HfAgCuRb2Te4 (space group C222, orthorhombic); HSE06 (remark: doubtful: it includes the strain energy of another functional's geometry); mixing enthalpy with respect to C222 Rb2Cu2HfTe4 and C222 Rb2Ag2HfTe4 -0.960 meV per atom